First-principles data

formula; symmetry; case; theory; remark; ⁹¹Zr Fermi contact term A_iso [MHz]
zircon-type ZrSiO4; -; P_Si defect, charge 0, spin 1/2, about Cs symmetry, nucleus: Zr with 8 O at 2.19 to 2.33 Å, with the most spin; HSE06; "hardly checked against measurements for such a metal; this charge is never the stable one; much of the isotropic part may be the PAW potential's error; the isotropic part is numerically unsure by about 3 MHz; the orbital term is left out, and may be large; the isotropic part lacks core polarization"; 161
monoclinic ZrO2; -; Hf_Zr–Nb_Zr center, charge -1, spin 1, about C1 symmetry, nucleus: Zr with 7 O at 2.07 to 2.26 Å, 3.43 Å from the atom with the most spin; HSE06; "hardly checked against measurements for such a metal; the isotropic part is numerically unsure by about 3 MHz; the isotropic part lacks core polarization"; -3.46
HfZrO4; Pc; Sc on Hf's site next to interstitial H, polar orthorhombic phase, Hf and Zr in alternate (001) planes, charge -1, spin 1/2, about C1 symmetry, nucleus: Zr with 7 O at 2.04 to 2.29 Å, 3.55 Å from the atom with the most spin; DD-PBE0 on HSE06 geometries; "hardly checked against measurements for such a metal; this charge is never the stable one; much of the isotropic part may be the PAW potential's error; the isotropic part is numerically unsure by about 3 MHz; the orbital term is left out, and may be large; the isotropic part lacks core polarization"; -10.3